Simulation summary

Within HSE, Ca9Si4O16(O2) (space group P21/c) is found to have a ΔEf of -3.00 eV per atom.
Within r²SCAN, Ir5Ge3 (space group R-3m) is found to have a bulk modulus K of 236 GPa.
Zr5C3S2 (space group R-3m) was studied in r²SCAN, where its magnetic moment equals 0.00 μB per atom.
ordered GeSe0.75S0.25 (space group R-3m) was studied in r2SCAN+rVV10, where its density ρ equals 5.02 g/cm3, its energy above the lowest-energy combination of other phases equals 10 meV atom⁻¹ and its atomization energy per atom equals 3.67 eV per atom.
Within LDA, Mg3Ag5 (space group P-4m2) is found to have a bulk modulus K of 95 GPa.
triclinic iron vanadate (space group P-1) was studied in r2SCAN+U, where its Li intercalation capacity equals 52 mAh/g.
HfV2Ga4 (space group I4/mmm) was studied in r²SCAN, where its V/N equals 15.3 Å3/atom.
Within r²SCAN, Ta4BeB7 (space group P63/mmc) is found to have a ΔEf of -0.71 eV per atom.
KCuHfSe3 (space group P21/m) was studied in the study of doping limits (r2SCAN, against HSE06's band edges), where its n-type pinning energy below the CBM equals 0.48 eV and its EF − EV at the p-type doping limit equals -0.54 eV.
Ga15TcON15 (space group Cm) was studied in HSEsol, where its ΔEf equals -0.59 eV per atom.
Within revTPSS, LaAl3SiC4 (space group C2/m) is found to have a density ρ of 4.42 g/cm3.
SrPd2Ge2 (space group I4/mmm) was studied in r²SCAN, where its elastic shear modulus equals 35 GPa and its E equals 92 GPa.
Within the study of doping limits (r2SCAN, against HSE06's band edges), Cs2ZnTiS4 (space group Fddd) is found to have an EF − EV at the p-type doping limit of 0.13 eV and an n-type pinning energy below the CBM of 0.06 eV.
Within r²SCAN, Fe2GeAs (space group P21/c) is found to have a ΔEf of -0.02 eV per atom.
Within r²SCAN, Cs5InTa6F36 (space group P1) is found to have a magnetic moment of 0.00 μB per atom.
Within HSE, La2O2(O2) (space group C2/m) is found to have a calculated direct band gap of 5.44 eV and a calculated Eg^SOC of 5.27 eV.
ScAl2Se4 (space group R-3m) was studied in vdW-DF-cx, where its layer exfoliation energy equals 18.8 meV/Å^2.
ZnBe2N2 (space group R-3m) was studied in r²SCAN, where its elastic shear modulus equals 50 GPa and its E equals 136 GPa.
A (100) slab of NaBa4Cu3S4F4 (space group P-42m) was studied in r²SCAN, where its surface energy γ equals 0.60 J m-2.
Within r2SCAN, against HSE06's band edges, P on S's site in MgBeS2 (space group Pna21) is found to have a donor level below the CBM of 3.85 eV, an acceptor level above the VBM of 1.75 eV, a deepest defect transition level, from the nearer of the VBM and CBM of 1.75 eV, a peak position of the acceptor luminescence band of 2.81 eV and a defect capture barrier Eb (classical) of 3.40 eV.
tetragonal perovskite strontium hafnate was studied in r²SCAN, where its ΔEf equals -3.65 eV per atom. Measurements on SrHfO3 (monoclinic) find a formation enthalpy of -1827 kJ/mol, or -3.787 eV/atom.
Sb3AtI9Br5Cl18 (space group P1) was studied in rev-vdW-DF2, where its magnetic moment equals 0.00 μB per atom.
Al15WO24 (space group R32) was studied in HSE, where its calculated energy gap equals 3.57 eV.
Within r²SCAN, a (0001) slab of AgCdBr3 (space group R-3) is found to have a valence band maximum below the vacuum level of 6.97 eV.